Simulation summary

With HSE06 + spin-orbit coupling, we obtain for holes in rhombohedral HgCd4Te5 (R3m) a peak relaxation-time-normalized power factor at 900 K with S at least 100 μV K⁻¹ in absolute value of 15 ×10¹⁰ W/(m K² s).
Calculations on n-type carriers in hexagonal InS (indium monosulfide) (P63/mmc) with r²SCAN + spin-orbit coupling yield a largest ratio of power factor to scattering time at 600 K of 13 ×10¹⁰ W/(m K² s) and a largest ratio of power factor to scattering time at 900 K of 30 ×10¹⁰ W/(m K² s).
Calculations on holes in Ca3SiN3F (C2/c) with r²SCAN + spin-orbit coupling yield a largest ratio of power factor to scattering time at 300 K of 9.0 ×10¹⁰ W/(m K² s), a largest ratio of power factor to scattering time at 600 K of 12 ×10¹⁰ W/(m K² s) and a largest ratio of power factor to scattering time at 900 K of 13 ×10¹⁰ W/(m K² s).
With HSE06 + spin-orbit coupling, we obtain for holes in tetragonal Cu2InGaSe4 (I-42m) a largest ratio of power factor to scattering time at 300 K of 10 ×10¹⁰ W/(m K² s), a largest ratio of power factor to scattering time at 600 K of 36 ×10¹⁰ W/(m K² s) and a largest ratio of power factor to scattering time at 900 K of 66 ×10¹⁰ W/(m K² s).